First-principles data

the reaction Ti(N(CH3)2)2Cl2* → Ti(CH3NCH2)(N(CH3)2)Cl2* + H* on Si/Ti-terminated C54-TiSi2(131) (axes a < b < c) was studied in optB88-vdW//rev-vdW-DF2 (remark: the same calculation in rev-vdW-DF2 missed its lab check; the barrier may be too low, as DFT didn't follow the whole path; it probably has a faster way to split), where its transition-state energy relative to the adsorbed reactant equals 1.02 eV and its apparent activation energy relative to the gas-phase reactant equals -2.31 eV.
Within r²SCAN+rVV10, the etch step *TiF2 + HF(g) → *TiF2-F + H (on 1 F) (HF splitting its H-F bond; once the site has reacted with 2 HF) on bare anatase TiO$_{2}$(001) (1.28 nm² supercell) (remark: not checked against measurements; the surface is metastable, as it has a lower form) is found to have an adsorption energy E$_{ads}$ prior to reaction, with negative values for exothermic adsorption of -0.83 eV.
A magnesium–phosphorus defect pair (Mg$_{Si}$–P$_{Si}$) in 4H-silicon carbide (4H polytype, charge +1, spin 1, on the quasi-cubic site of Si and the quasi-cubic site of Si, about C1 symmetry, nucleus: P with 4 C at 1.75 to 1.83 Å, part of the defect, 3.79 Å from the atom with the most spin) was studied in HSE06 hybrid DFT, where its Voronoi atomic spin population ρ equals 0.001 electrons, its p-projected spin magnetization within the atom's PAW sphere equals -0.001 electrons and its d-orbital spin population in the atom's PAW sphere equals 0.002 electrons.
Within r2SCAN meta-GGA, an O atom (bonded to 1 In and 3 Zn; 2.82 Å from the defect) at interstitial H (charge -1; as H on metal; nearest metals Zn at 1.6 Å, Zn at 1.9 Å, In at 2.0 Å, Zn at 2.2 Å and In at 3.4 Å) in amorphous indium gallium zinc oxide with an atomic ratio of In:Ga:Zn = 5:1:6 (remark: such values missed their lab check; a learned potential made the glass; usually not the lowest form at this charge) is found to have a ¹⁷O C_Q of -1.34 MHz and an EFG asymmetry parameter η of 0.78.